Crystal & Symmetry & System & Theory & Remark & Result \\
\hline
C11b WSi$_{2}$ & - & vanadium on the tungsten site, doped at 1 in 9, biaxially strained by -2.4% in the (001) plane & GGA-PBEsol & - & near-Fermi-level density of states (DOS, window half-width ≈ 0.4 eV) 0.183 states/eV per atom \\
Zr$_{4}$AsP$_{7}$ & Pm & - & GGA-PBEsol & - & near-Fermi-level density of states (DOS, window half-width ≈ 0.4 eV) 0.183 states/eV per atom; enthalpy of mixing ΔH$_{mix}$ from the Pnma end members ZrAs$_{2}$ and ZrP$_{2}$ 15.94 meV per atom \\
β-AgMgSb & P4/nmm & neutral silver-on-antimony antisite defect, supercell size: 24 atoms & WC & - & near-Fermi-level density of states (DOS, window half-width ≈ 0.4 eV) 0.313 states/eV per atom \\
Sr$_{2}$TiVO$_{6}$ & P4/mmm & - & WC & - & near-Fermi-level density of states (DOS, window half-width ≈ 0.4 eV) 0.230 states/eV per atom; spin polarization near E$_{F}$ 57.07 % \\
Co5PdNi4 & P3m1 & Fe substituting for Ni (site 2 of 4), 25% Fe & GGA-PBEsol & - & near-Fermi-level density of states (DOS, window half-width ≈ 0.4 eV) 1.184 states/eV per atom; spin polarization near E$_{F}$ -56.85 %; total spin magnetic moment of the cell 12.89 Bohr magnetons; largest local magnetic moment (spin contribution) 2.332 Bohr magnetons \\
WMo3 & P4/mmm & neutral Mo vacancy (next to 4 Mo and 4 W), 32-atom cell & GGA-PBEsol & - & near-Fermi-level density of states (DOS, window half-width ≈ 0.4 eV) 0.570 states/eV per atom \\
InLiO & P4/mmm & Co substituting for Li, 25% Co & LDA+U & doubtful & near-Fermi-level density of states (DOS, window half-width ≈ 0.4 eV) 0.234 states/eV per atom; spin polarization near E$_{F}$ -20.49 % \\
cubic LuH$_{2}$ & - & - & WC & - & near-Fermi-level density of states (DOS, window half-width ≈ 0.4 eV) 0.196 states/eV per atom \\